Calculated properties

* indium zinc oxide (amorphous, 1 In per 2 Zn), O atom (of a hydroxyl; neighbours Zn at 2.07 Å (which has 4 O), In at 2.16 Å (5 O), In at 2.20 Å (6 O); H at 0.966 Å; 0.97 Å from the defect) at interstitial H (charge +1; as a hydroxyl; nearest metals Zn at 2.5 Å, Zn at 2.6 Å, In at 2.6 Å, In at 2.6 Å and Zn at 2.8 Å), spectral broadening 1 eV, measured ZnO peak used as the energy calibration standard: r2SCAN with half a core hole (remark: not checked against measurements; a learned potential made the glass) oxygen K-edge photoabsorption cross section at peak 1 of 2 1.12 Mb, oxygen K-edge photoabsorption cross section at peak 2 of 2 1.13 Mb
* polar orthorhombic (Pca21) HfO2 with Y on 6.25% of the cation sites and compensating vacancies on 1.56% of the O sites, (001) film at 0% biaxial strain, one quasi-random Hf30Y2O63 cell, lowest unconstrained path found for polarization reversal in 32 formula units: r2SCAN+rVV10 (remark: not checked against measurements; the path passes a structure below both polar states) energy barrier to polarisation reversal, ΔEb 34.4 meV per formula unit
* fluorinated wurtzite ZnO(0001), with 5.6 bridging F per nm², recoil ejection of ZnF from the surface, Zn at z_top − 1.10 Å (z_top = highest atom), ZnF kicked as one unit along the outward normal with its shared ligands, bonded to the surface via 3 Zn-O, 1 Zn-F and 2 F-Zn, A = 1.08 nm², T = 0 K, 6.233 eV recoil, single trajectory, fragment = kicked atoms + ligands that went with them − any that came off: r2SCAN molecular dynamics (remark: may be off, as the trajectory didn't conserve energy well) backward pull on the departing fragment at 198.92 fs 1.79 eV/Å
* bare Cu(111), one impact of a neutral 50 eV Ar atom, incident along the normal, on a line that passes 0.71 Å from Cu at the top and 1.90 Å from Cu at the top, slab at 0 K: r2SCAN+rVV10 on r2SCAN geometries (remark: not checked against measurements; one trajectory, not a mean) net impact-induced energy change after slab relaxation, counting departed species at rest and taking the unimpacted slab plus free projectile as zero 1.89 eV
* pristine GaN(10-10), ordered monolayer of the phosphonic acid C11H23O3P (R-PO(OH)2 → RPO3H* + H*, R = undec-10-enyl, H* on a surface anion), surface density 2.43 molecules per nm², 2 in each cell: r2SCAN+rVV10 on rev-vdW-DF2 geometries (remark: this kind of calculation missed its lab check; such changes were mostly too negative; protons moved, so the layer isn't quite the equation's product) change in work function after coating, taken as the vacuum-level step with band bending neglected 1.05 eV
* O dangling bond (backed by one Si) with F in place of the O near the interface of SiO2 on Si(001) (model 2), d_int = 3.8 Å (in a-SiO₂, from interface #2): HISS (remark: one site in one model; its depth differs with its charge; not checked against measurements) ΔE of passivation with F₂ and O₂ molecular references at EF = E_midgap(Si), negative = exothermic -3.11 eV
* bare Pt(111) slab, surface Pt atom (bonded to 9 Pt, and to Ga of the adsorbate; 0.1 Å above the adsorbate-free surface's top heavy atom; one of 3 alike) beside reacted GaMe3 (split into CH3Ga (on Pt) and 2 × CH3 (on Pt)), at a coverage of 0.94/nm²: RPBE ΔSCF on r2SCAN+rVV10 geometries (remark: its lab check passed, but had no case like this; other products may be lower) Pt 4f7/2 binding energy (referenced to the Fermi level, calibrated to one measured line) 71.03 eV, Pt 4f7/2 core-level shift with respect to the substrate line -0.03 eV
* amorphous phase of GeSe₂, one He atom, at one cell's bottleneck, in a ring of 10 Ge and 10 Se atoms, centred 2.5 Å from the nearest atom of the undisturbed glass, closest contact He to Se 2.70 Å, at the transition state: r2SCAN+rVV10 (remark: a learned potential made the glass) rigid-host harmonic ω_max of the guest 340 cm⁻¹, 2nd highest harmonic vibrational wavenumber of the guest in the rigid glass 180 cm⁻¹
* borophosphosilicate glass with three B and two P to 14 Si (modelled as Si28B6P4O75), reaction P=O + H2 → P(H)-OH of one molecule with one P=O bond, at one 1.46 Å bond picked for a low transition state, with the attacked P bonded to O at 1.46, O at 1.56, O at 1.57 and O at 1.58 Å, and the double bond's O to 1 P: r2SCAN on r2SCAN+rVV10 geometries (remark: the same calculation in r2SCAN+rVV10 missed its lab check on reaction energies; the glass is a bond-switching model) reaction energy ΔE referenced to the isolated molecule and the bare glass, negative if favorable 0.47 eV
* elementary step SiH₂Cl₂* → SiH₂Cl* + Cl* on the Pt-precovered (17.7 per nm²) Si-terminated PtSi(011) surface, axes b < a < c, 1.58 nm² of surface per periodic cell: r2SCAN+rVV10//rev-vdW-DF2 (remark: the same calculation in rev-vdW-DF2 missed its lab check on clean surfaces' barriers; the path may rise further; only an estimate, as no saddle converged; further bonds break past the saddle) TS energy vs. gas-phase reactant -0.67 eV
* antipolar orthorhombic (Pbca) Hf0.5Zr0.5O2 with Sc on 6.25% of the cation sites and P on 6.25% of the cation sites, stress-free, one quasi-random Hf14Zr14Sc2P2O64 cell: r2SCAN meta-GGA (remark: not checked against measurements) short lattice constant of the pseudocubic cell 5.051 angstrom, length of the middle pseudocubic axis 5.097 angstrom, max(apc, bpc, cpc) 5.222 angstrom
* alpha-cristobalite SiO₂ (101) surface carrying 4.9 × 10¹⁴ single silanols/cm², gain peak (mostly the bend of OH bonded to Hf and Si) in the infrared difference spectrum (after less before, reacting groups only, field normal to the surface, 20 cm-1 line width) of the step Ge-O-H* + HfCl4 → Ge-O-HfCl3* + HCl (earlier: GeCl4 binds at O-H and loses Cl as HCl, then H2O replaces the grafted group's Cl with OH, releasing HCl (three times)), cell covering 1.6 square nanometres: r2SCAN+rVV10 (remark: such values missed their lab check in r2SCAN+rVV10; the product may have lower forms) harmonic vibrational frequency 1227 cm⁻¹
* splitting of surface-bound SiH₄ into adsorbed SiH₃ and one hydrogen adatom on the silicon-terminated (112) face of tetragonal WSi₂ precovered with 18.5 tungsten atoms per square nanometer, 1.24 nm² of surface per periodic cell: r2SCAN+rVV10//rev-vdW-DF2 (remark: the same calculation in rev-vdW-DF2 missed its lab check on clean surfaces' barriers; the surface itself rearranges; the layer rearranges into a higher form than its reference, and a lower one may exist; the layer is metastable; only an estimate, as no saddle converged; it binds differently on the clean surface) ΔΔE_TS (covered − clean, each vs. gas phase) -2.85 eV
* clean CaO(100) surface, reaction Ca* + 2 HCl(g) + 2 pyridine(g) → Ca vacancy holding 2 H + CaCl2(py)2(g) (py = pyridine) at a top Ca atom (originally bonded to 5 O), simulation cell with a 1.37 nm² cross-section parallel to the surface: r2SCAN+rVV10 (remark: not checked against measurements) total reaction energy per atom removed -2.25 eV
* Ga7AlAs8 (F-43m), interstitial Ti, an ordered alloy: HSE06 hybrid DFT (remark: a lower state may be missing; spin-orbit coupling matters here, and is left out; less sure for a partly filled d or f shell; this method missed its lab check) E(2+/1+) - E_VBM 0.61 eV, E_CBM - E(2+/1+) 0.88 eV
* Si(110) with a single hydrogen atom chemisorbed on each first-layer silicon atom, etch step (*Si)(*SiH)2Si• + CHF3(g) → (*Si)(*SiH)2SiF + CHF2(g) (the dangling bond taking F from CHF3), computational cell spanning 1.25 nm² in the surface plane: r2SCAN+rVV10 Si-F distance at the transition state (a bond that the reaction forms) 2.02 Å, scissile F–C bond length in the transition structure 1.71 angstrom, TS imag. freq. (lower limit) 693 cm⁻¹